Relaxed structures from a DFT study of the reaction SiH4 → SiH3* + H* (dissociative adsorption) on bare α-Al2O3(0001)

They can include metastable forms, forms that only their symmetry keeps from distorting, and reference structures, such as a clean host or a free molecule. Many lattices were held, and may come from another functional. Learned potentials proposed many of the starting structures, and made any amorphous part.

A slab (56 Al, 4 H, 84 O and 1 Si atoms), relaxed in r2SCAN+rVV10 with the first 35 atoms held:
145
Lattice="12.5758 0 0 -6.2879 10.891 0 0 0 25" pbc="T T F"
Al 0.001 0 6
Al 8.085 1.556 6
Al 3.594 3.112 6
Al -0.897 4.668 6
Al 7.187 6.224 6
Al 2.696 7.78 6
Al -1.796 9.335 6
O 11.002 0.59 6.137
O 1.299 1.069 6.137
O 3.871 1.453 6.137
O 6.511 2.146 6.137
O 9.383 2.625 6.137
O -0.621 3.009 6.137
O 2.019 3.702 6.137
O 4.892 4.181 6.137
O 7.464 4.565 6.137
O -2.472 5.258 6.137
O 0.401 5.737 6.137
O 2.972 6.121 6.137
O 5.612 6.814 6.137
O -4.091 7.293 6.137
O -1.519 7.677 6.137
O 1.121 8.369 6.137
O 3.994 8.848 6.137
O 6.565 9.233 6.137
O -3.37 9.925 6.137
O -0.498 10.404 6.137
O 2.074 10.789 6.137
Al 5.391 1.038 7.002
Al 0.899 2.594 7.002
Al 8.984 4.149 7.002
Al 4.492 5.705 7.002
Al 0.001 7.261 7.002
Al -4.491 8.817 7.002
Al 3.594 10.373 7.002
Al 2.696 0.519 7.281
Al 10.78 2.075 7.281
Al 6.289 3.631 7.281
Al 1.798 5.186 7.281
Al -2.694 6.742 7.281
Al 5.39 8.298 7.281
Al 0.899 9.854 7.281
O 4.277 0.063 8.28
O 6.79 0.561 8.279
O 9.594 0.932 8.278
O -0.213 1.619 8.278
O 2.3 2.117 8.28
O 5.103 2.488 8.28
O 7.87 3.175 8.278
O 10.384 3.673 8.277
O 0.613 4.045 8.278
O 3.38 4.732 8.279
O 5.892 5.229 8.279
O 8.696 5.601 8.279
O -1.111 6.287 8.279
O 1.402 6.785 8.28
O 4.205 7.156 8.28
O 6.973 7.842 8.28
O -3.09 8.34 8.28
O -0.286 8.712 8.28
O 2.481 9.398 8.28
O 4.995 9.895 8.278
O -4.777 10.267 8.279
Al 0.002 0 9.171
Al 8.085 1.556 9.172
Al 3.594 3.113 9.175
Al -0.897 4.668 9.171
Al 7.186 6.223 9.175
Al 2.697 7.779 9.175
Al -1.795 9.335 9.175
Al 5.39 1.038 9.579
Al 0.902 2.593 9.581
Al 8.983 4.151 9.58
Al 4.492 5.705 9.579
Al 0.002 7.261 9.578
Al -4.49 8.816 9.578
Al 3.593 10.371 9.579
O 8.372 0.106 10.472
O 11.178 0.476 10.468
O 1.115 0.972 10.471
O 3.881 1.661 10.477
O 6.684 2.033 10.475
O 9.197 2.529 10.467
O -0.611 3.219 10.466
O 2.196 3.59 10.472
O 4.707 4.088 10.475
O 7.474 4.773 10.473
O -2.296 5.146 10.471
O 0.217 5.643 10.474
O 2.985 6.329 10.475
O 5.787 6.7 10.475
O 8.301 7.198 10.477
O -1.505 7.884 10.476
O 1.295 8.257 10.476
O 3.809 8.753 10.474
O 6.578 9.439 10.474
O -3.196 9.811 10.476
O -0.683 10.311 10.476
Al 2.694 0.521 11.474
Al 10.781 2.075 11.454
Al 6.289 3.631 11.472
Al 1.799 5.186 11.473
Al -2.693 6.74 11.473
Al 5.391 8.298 11.472
Al 0.901 9.856 11.473
Al 0.002 0 11.747
Al 8.085 1.557 11.748
Al -0.895 4.668 11.746
Al 3.591 3.112 11.754
Al 7.189 6.221 11.754
Al 2.697 7.782 11.754
Al -1.795 9.335 11.754
O 6.968 0.449 12.618
O 9.608 1.144 12.609
O -0.402 1.525 12.607
O 2.469 2.006 12.621
O 5.113 2.698 12.618
O 7.687 3.08 12.617
O -2.014 3.556 12.606
O 0.622 4.252 12.615
O 3.193 4.636 12.62
O 6.069 5.114 12.62
O 8.71 5.803 12.62
O -1.298 6.189 12.618
O 1.578 6.671 12.618
O 4.217 7.367 12.619
O 6.787 7.746 12.618
O -2.914 8.225 12.619
O -0.274 8.922 12.619
O 2.299 9.307 12.62
O 5.171 9.785 12.616
O -4.769 10.478 12.619
O -2.198 10.86 12.619
Al 5.391 1.038 12.748
Al 4.493 5.706 12.748
Al 0.001 7.261 12.743
Al -4.49 8.817 12.746
Al 0.894 2.595 12.789
Al 8.987 4.145 12.779
Al 3.597 10.376 12.771
H 10.791 0.758 15.191
H -0.467 2.811 15.162
H 9.673 2.927 15.21
Si 10.865 2.164 15.649
H 10.896 2.172 17.132

A slab (56 Al, 4 H, 84 O and 1 Si atoms), relaxed in r2SCAN+rVV10 with the first 35 atoms held:
145
Lattice="12.5758 0 0 -6.2879 10.891 0 0 0 25" pbc="T T F"
Al 0.001 0 6
Al 8.085 1.556 6
Al 3.594 3.112 6
Al -0.897 4.668 6
Al 7.187 6.224 6
Al 2.696 7.78 6
Al -1.796 9.335 6
O 11.002 0.59 6.137
O 1.299 1.069 6.137
O 3.871 1.453 6.137
O 6.511 2.146 6.137
O 9.383 2.625 6.137
O -0.621 3.009 6.137
O 2.019 3.702 6.137
O 4.892 4.181 6.137
O 7.464 4.565 6.137
O -2.472 5.258 6.137
O 0.401 5.737 6.137
O 2.972 6.121 6.137
O 5.612 6.814 6.137
O -4.091 7.293 6.137
O -1.519 7.677 6.137
O 1.121 8.369 6.137
O 3.994 8.848 6.137
O 6.565 9.233 6.137
O -3.37 9.925 6.137
O -0.498 10.404 6.137
O 2.074 10.788 6.137
Al 5.39 1.038 7.002
Al 0.899 2.594 7.002
Al 8.984 4.149 7.002
Al 4.492 5.705 7.002
Al 0.001 7.261 7.002
Al -4.49 8.817 7.002
Al 3.594 10.373 7.002
Al 2.696 0.519 7.282
Al 10.78 2.074 7.282
Al 6.289 3.631 7.281
Al 1.798 5.187 7.281
Al -2.694 6.743 7.281
Al 5.39 8.299 7.282
Al 0.9 9.854 7.281
O 4.277 0.063 8.281
O 6.787 0.561 8.277
O 9.595 0.935 8.278
O -0.211 1.622 8.277
O 2.301 2.117 8.28
O 5.103 2.489 8.279
O 7.871 3.174 8.281
O 10.385 3.674 8.281
O 0.613 4.046 8.28
O 3.38 4.729 8.28
O 5.895 5.227 8.281
O 8.696 5.6 8.281
O -1.113 6.286 8.281
O 1.401 6.784 8.28
O 4.206 7.152 8.277
O 6.972 7.843 8.28
O -3.09 8.34 8.28
O -0.288 8.712 8.28
O 2.48 9.399 8.278
O 4.995 9.896 8.278
O -4.778 10.269 8.281
Al -0.003 0.003 9.173
Al 8.084 1.551 9.171
Al 3.595 3.112 9.176
Al -0.896 4.668 9.176
Al 7.187 6.225 9.176
Al 2.7 7.781 9.173
Al -1.797 9.336 9.176
Al 5.391 1.037 9.577
Al 0.901 2.594 9.576
Al 8.984 4.147 9.573
Al 4.492 5.705 9.578
Al 0.003 7.263 9.578
Al -4.493 8.819 9.577
Al 3.594 10.372 9.596
O 8.363 0.113 10.461
O 11.187 0.484 10.46
O 1.115 0.98 10.478
O 3.884 1.66 10.476
O 6.682 2.031 10.476
O 9.199 2.534 10.477
O -0.606 3.216 10.477
O 2.192 3.587 10.477
O 4.707 4.087 10.475
O 7.48 4.769 10.48
O -2.302 5.14 10.48
O 0.214 5.644 10.476
O 2.985 6.326 10.476
O 5.786 6.699 10.476
O 8.298 7.201 10.474
O -1.507 7.884 10.476
O 1.295 8.257 10.475
O 3.808 8.741 10.459
O 6.576 9.441 10.475
O -3.198 9.811 10.475
O -0.682 10.313 10.479
Al 2.693 0.518 11.474
Al 10.781 2.063 11.465
Al 6.289 3.628 11.475
Al 1.8 5.19 11.473
Al -2.695 6.746 11.474
Al 5.381 8.307 11.472
Al 0.912 9.856 11.474
Al 8.091 1.545 11.745
Al 2.7 7.791 11.75
Al 3.596 3.113 11.754
Al -0.896 4.666 11.756
Al 7.183 6.229 11.754
Al -1.792 9.336 11.754
Al 6.276 10.888 11.751
O 6.972 0.446 12.626
O 9.61 1.122 12.607
O -0.403 1.522 12.623
O 2.479 2.002 12.618
O 5.116 2.697 12.619
O 7.688 3.07 12.617
O -2.017 3.551 12.618
O 0.624 4.254 12.618
O 3.194 4.636 12.618
O 6.069 5.114 12.618
O 8.705 5.815 12.615
O -1.298 6.191 12.617
O 1.581 6.675 12.615
O 4.215 7.369 12.622
O 6.781 7.752 12.617
O -2.915 8.229 12.617
O -0.272 8.923 12.619
O 2.305 9.312 12.61
O 5.154 9.786 12.608
O -4.774 10.48 12.617
O -2.199 10.858 12.619
Al 5.391 1.035 12.726
Al 0.901 2.592 12.719
Al 8.982 4.152 12.692
Al 4.492 5.708 12.738
Al 0.003 7.261 12.735
Al -4.492 8.82 12.735
Al 3.594 10.363 12.952
H 3.58 10.503 14.815
H 8.369 1.504 15.14
H 10.832 1.831 15.107
Si 9.699 0.972 15.48
H 9.763 0.574 16.907

A slab (56 Al, 4 H, 84 O and 1 Si atoms), relaxed in r2SCAN+rVV10 with the first 35 atoms held:
145
Lattice="12.5758 0 0 -6.2879 10.891 0 0 0 25" pbc="T T F"
Al 0.001 0 6
Al 8.085 1.556 6
Al 3.594 3.112 6
Al -0.897 4.668 6
Al 7.187 6.224 6
Al 2.696 7.78 6
Al -1.796 9.335 6
O 11.002 0.59 6.137
O 1.299 1.069 6.137
O 3.871 1.453 6.137
O 6.511 2.146 6.137
O 9.383 2.625 6.137
O -0.621 3.009 6.137
O 2.019 3.702 6.137
O 4.892 4.181 6.137
O 7.464 4.565 6.137
O -2.472 5.258 6.137
O 0.401 5.737 6.137
O 2.972 6.121 6.137
O 5.612 6.814 6.137
O -4.091 7.293 6.137
O -1.519 7.677 6.137
O 1.121 8.369 6.137
O 3.994 8.848 6.137
O 6.565 9.233 6.137
O -3.37 9.925 6.137
O -0.498 10.404 6.137
O 2.074 10.789 6.137
Al 5.391 1.038 7.002
Al 0.899 2.594 7.002
Al 8.984 4.149 7.002
Al 4.492 5.705 7.002
Al 0.001 7.261 7.002
Al -4.491 8.817 7.002
Al 3.594 10.373 7.002
Al 2.696 0.517 7.279
Al 10.779 2.075 7.279
Al 6.289 3.632 7.281
Al 1.799 5.188 7.278
Al -2.696 6.742 7.282
Al 5.39 8.298 7.284
Al 0.899 9.852 7.281
O 4.276 0.06 8.282
O 6.79 0.553 8.28
O 9.593 0.929 8.278
O -0.211 1.619 8.274
O 2.303 2.117 8.279
O 5.103 2.485 8.278
O 7.874 3.173 8.283
O 10.384 3.669 8.281
O 0.618 4.05 8.269
O 3.379 4.73 8.278
O 5.889 5.228 8.276
O 8.695 5.601 8.277
O -1.109 6.294 8.271
O 1.402 6.788 8.279
O 4.204 7.153 8.273
O 6.971 7.841 8.285
O -3.094 8.339 8.283
O -0.29 8.714 8.282
O 2.476 9.404 8.286
O 4.993 9.898 8.283
O -4.778 10.269 8.28
Al 0.001 0.001 9.168
Al 8.084 1.549 9.156
Al 3.601 3.115 9.175
Al -0.894 4.682 9.155
Al 7.182 6.216 9.18
Al 2.699 7.78 9.173
Al -1.801 9.332 9.18
Al 5.383 1.03 9.577
Al 0.921 2.597 9.559
Al 8.982 4.155 9.6
Al 4.489 5.707 9.578
Al 0 7.271 9.58
Al -4.499 8.809 9.582
Al 3.588 10.362 9.61
O -0.584 3.234 10.428
O -2.282 5.157 10.446
O 8.386 0.125 10.515
O 11.158 0.503 10.472
O 1.098 0.984 10.477
O 3.875 1.655 10.476
O 6.68 2.029 10.454
O 9.21 2.487 10.472
O 2.195 3.589 10.471
O 4.704 4.084 10.471
O 7.461 4.778 10.454
O 0.217 5.653 10.47
O 2.981 6.325 10.476
O 5.777 6.696 10.48
O 8.295 7.192 10.488
O -1.512 7.883 10.483
O 1.291 8.264 10.478
O 3.803 8.73 10.45
O 6.562 9.447 10.47
O -3.208 9.808 10.479
O -0.686 10.312 10.486
Al 10.831 2.132 11.338
Al 2.676 0.513 11.473
Al 6.289 3.636 11.459
Al 1.795 5.191 11.47
Al -2.708 6.72 11.487
Al 5.371 8.302 11.468
Al 0.911 9.854 11.496
Al 8.05 1.558 11.717
Al -0.909 4.686 11.73
Al 2.693 7.797 11.746
Al 3.586 3.11 11.753
Al 7.196 6.203 11.767
Al -1.804 9.325 11.758
Al 6.241 10.885 11.751
O -2.039 3.538 12.51
O 6.955 0.458 12.625
O -0.455 1.537 12.592
O 2.456 2.001 12.614
O 5.109 2.692 12.609
O 7.686 3.084 12.552
O 0.605 4.247 12.6
O 3.186 4.635 12.615
O 6.059 5.107 12.621
O 8.712 5.75 12.63
O -1.303 6.187 12.627
O 1.574 6.675 12.613
O 4.204 7.373 12.63
O 6.776 7.742 12.615
O -2.932 8.216 12.622
O -0.282 8.923 12.63
O 2.304 9.317 12.61
O 5.116 9.791 12.584
O -4.803 10.481 12.615
O -2.22 10.849 12.623
Al 5.367 1.03 12.737
Al 0.876 2.585 12.72
Al 4.484 5.709 12.735
Al -0.003 7.261 12.746
Al -4.506 8.82 12.742
O 9.511 1.148 12.916
Al 8.989 4.101 13.004
Al 3.599 10.238 13.228
Si 9.52 1.637 14.547
H 9.178 3.211 14.528
H 3.604 10.664 14.811
H 10.816 1.816 15.214
H 8.317 1.311 15.329

A slab (56 Al, 4 H, 84 O and 1 Si atoms), relaxed in r2SCAN+rVV10 with the first 35 atoms held:
145
Lattice="12.5758 0 0 -6.2879 10.891 0 0 0 25" pbc="T T F"
Al 0.001 0 6
Al 8.085 1.556 6
Al 3.594 3.112 6
Al -0.897 4.668 6
Al 7.187 6.224 6
Al 2.696 7.78 6
Al -1.796 9.335 6
O 11.002 0.59 6.137
O 1.299 1.069 6.137
O 3.871 1.453 6.137
O 6.511 2.146 6.137
O 9.383 2.625 6.137
O -0.621 3.009 6.137
O 2.019 3.702 6.137
O 4.892 4.181 6.137
O 7.464 4.565 6.137
O -2.472 5.258 6.137
O 0.401 5.737 6.137
O 2.972 6.121 6.137
O 5.612 6.814 6.137
O -4.091 7.293 6.137
O -1.519 7.677 6.137
O 1.121 8.369 6.137
O 3.994 8.848 6.137
O 6.565 9.233 6.137
O -3.37 9.925 6.137
O -0.498 10.404 6.137
O 2.074 10.789 6.137
Al 5.391 1.038 7.002
Al 0.899 2.594 7.002
Al 8.984 4.149 7.002
Al 4.492 5.705 7.002
Al 0.001 7.261 7.002
Al -4.491 8.817 7.002
Al 3.594 10.373 7.002
Al 2.701 0.518 7.281
Al 10.783 2.084 7.278
Al 6.288 3.636 7.284
Al 1.795 5.185 7.283
Al -2.696 6.74 7.286
Al 5.394 8.289 7.281
Al 0.891 9.852 7.279
O 4.289 0.061 8.281
O 6.815 0.551 8.298
O 9.583 0.927 8.277
O -0.228 1.597 8.297
O 2.296 2.111 8.282
O 5.108 2.483 8.281
O 7.869 3.181 8.273
O 10.382 3.663 8.278
O 0.607 4.036 8.275
O 3.376 4.735 8.282
O 5.88 5.238 8.271
O 8.695 5.602 8.273
O -1.109 6.29 8.271
O 1.396 6.78 8.274
O 4.193 7.178 8.295
O 6.969 7.847 8.274
O -3.088 8.342 8.278
O -0.283 8.713 8.277
O 2.483 9.398 8.286
O 4.997 9.911 8.284
O -4.764 10.267 8.271
Al 8.083 1.597 9.166
Al 3.598 3.114 9.178
Al -0.904 4.673 9.176
Al 7.184 6.222 9.177
Al 2.663 7.763 9.192
Al -1.791 9.328 9.18
Al -6.243 10.869 9.176
Al 3.592 10.378 9.468
Al 5.391 1.028 9.591
Al 0.898 2.594 9.58
Al 8.981 4.164 9.628
Al 4.493 5.709 9.594
Al -0.014 7.251 9.592
Al -4.479 8.803 9.588
O 7.441 4.78 10.435
O -2.274 5.154 10.438
O 1.079 0.965 10.479
O 3.876 1.656 10.472
O 6.705 2.014 10.463
O 9.196 2.482 10.459
O -0.613 3.21 10.457
O 2.19 3.586 10.471
O 4.706 4.082 10.475
O 0.213 5.633 10.473
O 2.976 6.348 10.479
O 5.782 6.712 10.475
O 8.297 7.196 10.462
O -1.516 7.884 10.478
O 1.288 8.244 10.469
O 3.809 8.844 10.532
O 6.579 9.451 10.454
O -3.191 9.818 10.472
O -0.669 10.301 10.484
O 8.479 0.062 10.598
O 11.051 0.45 10.578
Al 10.786 2.158 11.446
Al 2.697 0.511 11.479
Al 6.324 3.646 11.501
Al 1.77 5.173 11.476
Al -2.716 6.71 11.487
Al 5.426 8.272 11.513
Al 0.879 9.824 11.531
Al 3.597 3.11 11.749
Al 8.049 1.616 11.764
Al -0.956 4.662 11.773
Al 7.215 6.191 11.761
Al 2.666 7.747 11.806
Al -1.805 9.322 11.756
Al 6.294 10.872 11.791
Al 3.592 10.289 11.998
O 6.961 0.463 12.618
O -0.423 1.529 12.607
O 2.461 1.999 12.609
O 5.117 2.694 12.614
O 7.733 3.124 12.591
O 10.472 3.551 12.57
O 0.59 4.24 12.611
O 3.179 4.629 12.615
O 6.063 5.114 12.623
O 8.721 5.765 12.562
O -1.312 6.186 12.631
O 1.547 6.645 12.642
O 4.212 7.34 12.611
O 6.803 7.728 12.626
O -2.917 8.22 12.623
O -0.294 8.908 12.646
O 2.297 9.302 12.587
O 5.145 9.77 12.569
O -4.76 10.461 12.632
O -2.196 10.856 12.621
O 9.59 1.053 12.736
Al 5.383 1.038 12.802
Al 0.886 2.59 12.78
Al 4.488 5.686 12.79
Al -0.022 7.248 12.812
Al -4.486 8.799 12.817
Al 8.97 4.196 13.295
Si 9.691 1.065 14.448
H 3.741 10.572 14.83
H 10.721 2.01 14.899
H 8.992 4.18 14.883
H 8.36 1.441 14.95

A slab (56 Al, 4 H, 84 O and 1 Si atoms), relaxed in r2SCAN+rVV10 with the first 35 atoms held:
145
Lattice="12.5758 0 0 -6.2879 10.891 0 0 0 25" pbc="T T F"
Al 0.001 0 6
Al 8.085 1.556 6
Al 3.594 3.112 6
Al -0.897 4.668 6
Al 7.187 6.224 6
Al 2.696 7.78 6
Al -1.796 9.335 6
O 11.002 0.59 6.137
O 1.299 1.069 6.137
O 3.871 1.453 6.137
O 6.511 2.146 6.137
O 9.383 2.625 6.137
O -0.621 3.009 6.137
O 2.019 3.702 6.137
O 4.892 4.181 6.137
O 7.464 4.565 6.137
O -2.472 5.258 6.137
O 0.401 5.737 6.137
O 2.972 6.121 6.137
O 5.612 6.814 6.137
O -4.091 7.293 6.137
O -1.519 7.677 6.137
O 1.121 8.369 6.137
O 3.994 8.848 6.137
O 6.565 9.233 6.137
O -3.37 9.925 6.137
O -0.498 10.404 6.137
O 2.074 10.788 6.137
Al 5.39 1.038 7.002
Al 0.899 2.594 7.002
Al 8.984 4.149 7.002
Al 4.492 5.705 7.002
Al 0.001 7.261 7.002
Al -4.49 8.817 7.002
Al 3.594 10.373 7.002
Al 2.696 0.517 7.28
Al 10.779 2.074 7.279
Al 6.289 3.632 7.281
Al 1.799 5.189 7.278
Al -2.696 6.742 7.282
Al 5.39 8.298 7.285
Al 0.899 9.852 7.281
O 4.276 0.061 8.283
O 6.79 0.553 8.28
O 9.593 0.929 8.278
O -0.211 1.62 8.275
O 2.303 2.117 8.279
O 5.103 2.485 8.278
O 7.874 3.173 8.283
O 10.384 3.669 8.281
O 0.618 4.05 8.269
O 3.378 4.73 8.278
O 5.889 5.228 8.276
O 8.695 5.601 8.278
O -1.109 6.294 8.272
O 1.402 6.788 8.28
O 4.203 7.153 8.273
O 6.971 7.841 8.285
O -3.094 8.339 8.284
O -0.29 8.714 8.283
O 2.476 9.404 8.286
O 4.993 9.898 8.283
O -4.778 10.269 8.28
Al 0.001 0.002 9.168
Al 8.084 1.549 9.156
Al 3.601 3.115 9.175
Al -0.895 4.682 9.155
Al 7.182 6.216 9.18
Al 2.699 7.78 9.173
Al -1.801 9.332 9.181
Al 5.383 1.03 9.578
Al 0.921 2.597 9.559
Al 8.982 4.155 9.6
Al 4.489 5.707 9.578
Al 0 7.271 9.581
Al -4.499 8.81 9.582
Al 3.588 10.362 9.611
O -0.584 3.234 10.429
O -2.282 5.157 10.447
O 8.386 0.125 10.515
O 11.158 0.503 10.472
O 1.098 0.984 10.477
O 3.875 1.656 10.477
O 6.68 2.029 10.454
O 9.21 2.487 10.473
O 2.195 3.589 10.471
O 4.704 4.085 10.471
O 7.461 4.778 10.455
O 0.217 5.653 10.471
O 2.981 6.325 10.476
O 5.777 6.697 10.481
O 8.296 7.192 10.488
O -1.512 7.883 10.484
O 1.29 8.264 10.478
O 3.803 8.73 10.45
O 6.562 9.447 10.47
O -3.208 9.808 10.48
O -0.686 10.312 10.487
Al 10.83 2.132 11.338
Al 2.676 0.513 11.473
Al 6.29 3.636 11.459
Al 1.795 5.192 11.471
Al -2.708 6.72 11.488
Al 5.371 8.302 11.468
Al 0.911 9.855 11.496
Al 8.051 1.558 11.717
Al -0.909 4.686 11.73
Al 2.693 7.797 11.747
Al 3.587 3.11 11.754
Al 7.195 6.204 11.768
Al -1.804 9.325 11.759
Al 6.241 10.885 11.751
O -2.04 3.538 12.51
O 6.955 0.459 12.625
O -0.455 1.538 12.593
O 2.456 2.001 12.614
O 5.109 2.692 12.61
O 7.687 3.084 12.553
O 0.605 4.247 12.6
O 3.186 4.635 12.616
O 6.059 5.107 12.621
O 8.712 5.75 12.63
O -1.303 6.187 12.628
O 1.574 6.675 12.613
O 4.204 7.373 12.63
O 6.776 7.743 12.615
O -2.931 8.216 12.622
O -0.281 8.923 12.63
O 2.304 9.317 12.61
O 5.116 9.792 12.584
O -4.803 10.481 12.616
O -2.22 10.849 12.623
Al 5.367 1.03 12.736
Al 0.876 2.586 12.719
Al 4.484 5.709 12.735
Al -0.003 7.261 12.745
Al -4.506 8.82 12.742
O 9.511 1.148 12.916
Al 8.989 4.102 13.006
Al 3.599 10.238 13.229
Si 9.519 1.639 14.546
H 9.179 3.214 14.532
H 3.604 10.661 14.812
H 10.816 1.816 15.212
H 8.314 1.312 15.325
